First-principles data

r2SCAN gives Co3W2Si Laves phase(11-23) surface a surface energy of 3.06 J/m².
r²SCAN+rVV10 gives InLi3Te3 (Cmc21, #36) a density of 4.32 g/cm³, an energy above competing phases of 58 meV/atom and a cohesive energy of 3.02 eV/atom.
r2SCAN predicts that Ba4GeO3 (Cmcm, #63) has a volume of 24.3 Å³ per atom.
r2SCAN gives InBe31PTe31 (Cm, #8) a volume of 22.8 Å³ per atom.